Calculated properties

amorphous InGaZnO4, hydroxyl's O at interstitial H (charge -1; with two electrons trapped on metals) by LAK ΔSCF on r²SCAN geometries (remark: a learned potential made the glass; some sites may ionize in a larger cell; some sites aren't minima in HSE06; most sites include a lasting rearrangement of the glass; most sites are probably less stable than at charge +1) -> O 1s binding energy shift scatter (1σ, 64 sites) 0.47 eV
amorphous ternary oxide containing indium and gallium in a mole ratio of 1 to 5, O atom (of those within 4 Å) whose 1s level changes most at an O vacancy (charge +2) by r²SCAN ΔSCF (remark: not checked against measurements; a learned potential made the glass; some sites aren't minima in HSE06; most sites include a lasting rearrangement of the glass) -> O 1s binding energy shift scatter (1σ, 38 sites) 0.63 eV